Calculated properties

When Ba1 Ga1 in #166 is calculated with r2SCAN+rVV10, the magnetic moment is 0.0 μB/atom.
We ran r²SCAN on As1 Li1 Zn1 in #129 and found that its magnetic moment is 0.0 μB/atom.
When Cl4 Cs6 O1 in #167 is calculated with r²SCAN, the magnetic moment is 0.0 μB/atom.
When Ca1 Li1 Si2 in #62 is calculated with r²SCAN, the magnetic moment is 0.0 μB/atom.
When Cu6Au in R-3m is calculated with r²SCAN, the magnetic moment is 0.0 μB/atom.
When Fe1 Si7 Zr16 in #97 is calculated with r²SCAN, the magnetic moment is 0.0 μB/atom.
We ran r²SCAN on ScZr2In in I4/mmm and found that its magnetic moment is 0.0 μB/atom.
When Zr2ReFe3 in R-3m is calculated with r²SCAN, the magnetic moment is 0.0 μB/atom.
We ran r2SCAN+rVV10 on Pt1 Sb1 Y1 in #216 and found that its magnetic moment is 0.0 μB/atom.
When K1 La1 Se4 Si1 in #4 is calculated with r2SCAN+rVV10, the magnetic moment is 0.0 μB/atom.
When C4 Nb3 Ta2 in #12 is calculated with GGA-PBEsol, the magnetic moment is 0.0 μB/atom.
We ran r²SCAN on Ba3 N3 Re1 in #176 and found that its magnetic moment is 0.0 μB/atom.
When Mg3 Te4 Zn1 in #215 is calculated with HSE, the magnetic moment is 0.0 μB/atom.
We ran r²SCAN on N3 Tl1 Y4 in #194 and found that its magnetic moment is 0.0 μB/atom.
When Ni1 Rh2 Tb2 in #64 is calculated with r²SCAN (remark: 4f moments left out), the magnetic moment is 0.0 μB/atom.
When As2 S1 Sc3 in #71 is calculated with r²SCAN, the magnetic moment is 0.0 μB/atom.
When Cu2 Sc5 in #139 is calculated with r²SCAN, the magnetic moment is 0.2 μB/atom.
When LiScS2 in R-3m is calculated with r2SCAN+rVV10, the magnetic moment is 0.0 μB/atom.
We ran HSE on Ca1 Nb2 O6 in #51 and found that its magnetic moment is 0.0 μB/atom.
When Sc2TeSe2 in Immm is calculated with HSE06+D3, the magnetic moment is 0.0 μB/atom.
We ran r2SCANh on Cd1 Cu2 S2 Sn1 Te2 in #42 and found that its magnetic moment is 0.0 μB/atom.
We ran r²SCAN on B1 Rh3 Sb1 in #2 and found that its magnetic moment is 0.0 μB/atom.
When B1 Pt6 in #15 is calculated with r²SCAN, the magnetic moment is 0.0 μB/atom.
We ran r2SCAN+rVV10 on rock-salt ZrN in #225 and found that its magnetic moment is 0.0 μB/atom.
We ran r²SCAN on Mg1 Sr3 Zn7 in #63 and found that its magnetic moment is 0.0 μB/atom.
We ran r²SCAN on Nd2CuTe4 in P21 (remark: 4f moments left out) and found that its magnetic moment is 0.0 μB/atom.
We ran r²SCAN on Al3 C6 Hf4 in #194 and found that its magnetic moment is 0.0 μB/atom.
We ran HSE06+D3 on Zn2P2Se6 in C2/m and found that its magnetic moment is 0.0 μB/atom.
We ran r2SCAN+U on O3 V1 Yb1 in #2 and found that its magnetic moment is 0.2 μB/atom.
We ran r²SCAN on orthorhombic Mo<sub>2</sub>C and found that its magnetic moment is 0.0 μB/atom.
When Co2 Er2 U1 in #15 is calculated with r²SCAN (remark: 4f moments left out), the magnetic moment is 0.2 μB/atom.
We ran r2SCAN+rVV10 on Ac4 In1 Te3 in #221 and found that its magnetic moment is 0.0 μB/atom.